Computed values

At the ωB97M-V//r2SCAN+rVV10 level, the reaction Hhfac → hfac* + H* (by O-H scission, opening one of the surface's Si-O bonds; Hhfac = hexafluoroacetylacetone (enol)) on amorphous SiO$_{2}$ with 4.1 OH/nm² (supercell area of 1.45 nm²) (remark: r2SCAN+rVV10 missed its lab check on barriers; one patch of a glass that a learned potential made; the slab has a lower form) shows an activation barrier relative to the adsorbed state of 1.10 eV and an apparent barrier (transition state vs. separated reactants) of 0.19 eV.

At the RPBE//r2SCAN+rVV10 level, the etch step (*Si)2(*SiCl)SnCl + HCl(g) → (*Si)2SnCl2 + *SiHCl (HCl breaking the Sn-Si dimer bond; Sn in place of the reacting Si atom) on Cl-terminated Si(100)-(2×1) (one Cl per dimer atom) (in-plane cell area of 1.18 nm²) (remark: r2SCAN+rVV10 missed its lab check on barriers) shows an E$_{a}$ (from the adsorbed state) of 2.16 eV, an E(TS) − E(separated reactants) of 2.18 eV and a back-reaction barrier of 1.16 eV.